- SrAuGe [P-6m2]: PET-OMat-S (machine-learned potential) lowest zone-center optical phonon frequency (negative if imaginary) 65.83 cm⁻¹
- scandium indium yttrium nitride Sc₂In₂YN₅ [C2/m, #12]: r2SCAN ⟨dNN⟩ (Y site, 6-fold coordination) 2.369 Å